Computed values

double perovskite La<sub>2</sub>LiO<sub>6</sub>Sb
functional: a learned potential, quasi-harmonic to first order, on a structure that the potential relaxed and DFT didn't
mean linear thermal expansion at 300 K by a learned potential: 10.1 10⁻⁶/K
mean linear thermal expansion from 300 to 1000 K by a learned potential: 11.7 10⁻⁶/K
mean Grüneisen parameter at 300 K by a learned potential: 1.13
thermal pressure coefficient at 300 K by a learned potential: 2.91 MPa/K

Al<sub>2</sub>BeN<sub>4</sub>Si (space group No. 7)
functional: a learned potential, quasi-harmonic to first order, on a structure that the potential relaxed and DFT didn't
mean linear thermal expansion at 300 K by a learned potential: 3.1 10⁻⁶/K
mean linear thermal expansion from 300 to 1000 K by a learned potential: 5.2 10⁻⁶/K
mean Grüneisen parameter at 300 K by a learned potential: 0.83
thermal pressure coefficient at 300 K by a learned potential: 2.03 MPa/K

Ag<sub>2</sub>BaO<sub>2</sub> (space group No. 141)
functional: a learned potential, quasi-harmonic to first order, on a structure that the potential relaxed and DFT didn't
mean linear thermal expansion at 300 K by a learned potential: 15.1 10⁻⁶/K
mean Grüneisen parameter at 300 K by a learned potential: 1.37
thermal pressure coefficient at 300 K by a learned potential: 2.79 MPa/K
thermal expansion along a at 300 K by a learned potential: 28.8 10⁻⁶/K
thermal expansion along b at 300 K by a learned potential: 28.8 10⁻⁶/K
thermal expansion along c at 300 K by a learned potential: -12.3 10⁻⁶/K

AuPd (space group No. 166)
functional: a learned potential, quasi-harmonic to first order, on a structure that the potential relaxed and DFT didn't
mean linear thermal expansion at 300 K by a learned potential: 11.4 10⁻⁶/K
mean linear thermal expansion from 300 to 1000 K by a learned potential: 11.6 10⁻⁶/K
mean Grüneisen parameter at 300 K by a learned potential: 2.48
thermal pressure coefficient at 300 K by a learned potential: 6.34 MPa/K
thermal expansion along a at 300 K by a learned potential: 11.5 10⁻⁶/K
thermal expansion along b at 300 K by a learned potential: 11.5 10⁻⁶/K

V4GaSnC2 (space group P-6m2)
functional: a learned potential, quasi-harmonic to first order, on a structure that the potential relaxed and DFT didn't
mean linear thermal expansion at 300 K by a learned potential: 8.2 10⁻⁶/K
mean linear thermal expansion from 300 to 1000 K by a learned potential: 9.3 10⁻⁶/K
mean Grüneisen parameter at 300 K by a learned potential: 1.59
thermal pressure coefficient at 300 K by a learned potential: 4.17 MPa/K
thermal expansion along a at 300 K by a learned potential: 7.4 10⁻⁶/K
thermal expansion along b at 300 K by a learned potential: 7.4 10⁻⁶/K

spinel zinc chromite
functional: a learned potential, quasi-harmonic to first order, on a structure that the potential relaxed and DFT didn't
mean linear thermal expansion at 300 K by a learned potential: 4.7 10⁻⁶/K
mean linear thermal expansion from 300 to 1000 K by a learned potential: 6.3 10⁻⁶/K
mean Grüneisen parameter at 300 K by a learned potential: 0.96
thermal pressure coefficient at 300 K by a learned potential: 2.79 MPa/K
thermal expansion along a at 300 K by a learned potential: 4.7 10⁻⁶/K
thermal expansion along b at 300 K by a learned potential: 4.7 10⁻⁶/K
experiment: linear thermal expansion coefficient 8.72 10⁻⁶/K (spinel), linear thermal expansion coefficient 7.1 10⁻⁶/K (spinel, mean value)

AlSbTeZn (space group No. 160)
functional: a learned potential, quasi-harmonic to first order, on a structure that the potential relaxed and DFT didn't
mean linear thermal expansion at 300 K by a learned potential: 6.2 10⁻⁶/K
mean linear thermal expansion from 300 to 1000 K by a learned potential: 6.8 10⁻⁶/K
mean Grüneisen parameter at 300 K by a learned potential: 0.76
thermal pressure coefficient at 300 K by a learned potential: 1.03 MPa/K
thermal expansion along a at 300 K by a learned potential: 6.2 10⁻⁶/K
thermal expansion along b at 300 K by a learned potential: 6.2 10⁻⁶/K

gamma-magnesium orthogermanate
functional: a learned potential, quasi-harmonic to first order, on a structure that the potential relaxed and DFT didn't
mean linear thermal expansion at 300 K by a learned potential: 6.4 10⁻⁶/K
mean linear thermal expansion from 300 to 1000 K by a learned potential: 8.4 10⁻⁶/K
mean Grüneisen parameter at 300 K by a learned potential: 1.18
thermal pressure coefficient at 300 K by a learned potential: 3.41 MPa/K
thermal expansion along a at 300 K by a learned potential: 6.4 10⁻⁶/K
thermal expansion along b at 300 K by a learned potential: 6.4 10⁻⁶/K

α-boron oxide (space group No. 152)
functional: a learned potential, quasi-harmonic to first order, on a structure that the potential relaxed and DFT didn't
mean linear thermal expansion at 300 K by a learned potential: 12.7 10⁻⁶/K
mean Grüneisen parameter at 300 K by a learned potential: 0.78
thermal pressure coefficient at 300 K by a learned potential: 1.78 MPa/K
thermal expansion along a at 300 K by a learned potential: 3.6 10⁻⁶/K
thermal expansion along b at 300 K by a learned potential: 3.6 10⁻⁶/K
thermal expansion along c at 300 K by a learned potential: 30.8 10⁻⁶/K
experiment: B2O3 (amorphous): linear thermal expansion coefficient 14.93 10⁻⁶/K (293 to 323 K, glass with 0.01 mol% Na2O), Grüneisen parameter 0.35 (293 K), linear thermal expansion coefficient 14.4 10⁻⁶/K, linear thermal expansion coefficient 15.5 10⁻⁶/K (298 K)

CeN<sub>2</sub>Sr (space group No. 166)
functional: a learned potential, quasi-harmonic to first order, on a structure that the potential relaxed and DFT didn't
mean linear thermal expansion at 300 K by a learned potential: 9.4 10⁻⁶/K
mean linear thermal expansion from 300 to 1000 K by a learned potential: 10.1 10⁻⁶/K
mean Grüneisen parameter at 300 K by a learned potential: 1.67
thermal pressure coefficient at 300 K by a learned potential: 3.59 MPa/K
thermal expansion along a at 300 K by a learned potential: 8.7 10⁻⁶/K
thermal expansion along b at 300 K by a learned potential: 8.7 10⁻⁶/K

calcite-type aluminum orthoborate (space group No. 167)
functional: a learned potential, quasi-harmonic to first order, on a structure that the potential relaxed and DFT didn't
mean linear thermal expansion at 300 K by a learned potential: 5.1 10⁻⁶/K
mean linear thermal expansion from 300 to 1000 K by a learned potential: 7.0 10⁻⁶/K
mean Grüneisen parameter at 300 K by a learned potential: 1.16
thermal pressure coefficient at 300 K by a learned potential: 3.36 MPa/K
thermal expansion along a at 300 K by a learned potential: 3.2 10⁻⁶/K
thermal expansion along b at 300 K by a learned potential: 3.2 10⁻⁶/K

BHf<sub>4</sub>N<sub>3</sub> (space group No. 221)
functional: a learned potential, quasi-harmonic to first order, on a structure that the potential relaxed and DFT didn't
mean linear thermal expansion at 300 K by a learned potential: 6.2 10⁻⁶/K
mean linear thermal expansion from 300 to 1000 K by a learned potential: 7.2 10⁻⁶/K
mean Grüneisen parameter at 300 K by a learned potential: 1.75
thermal pressure coefficient at 300 K by a learned potential: 4.64 MPa/K
thermal expansion along a at 300 K by a learned potential: 6.2 10⁻⁶/K
thermal expansion along b at 300 K by a learned potential: 6.2 10⁻⁶/K